DFT results

At the r²SCAN level, LaCo$_{2}$B$_{2}$ (I4/mmm, no. 139) (at 6 GPa) shows a change in volume of -3.872 %. According to r²SCAN, BaPbWO$_{6}$ (P312, no. 149) (at 4 GPa) has a change in volume of -5.177 %.